Simulation summary

AlGaTe3 in Imm2, 1 + 1 superlattice by PBEsol → mean electron effective mass 0.31 electron masses